Computed values

gaseous MnBr(CO)4, name: bromotetracarbonylmanganese by ωB97X-D3(BJ) → largest C-Mn-C angle 173 degrees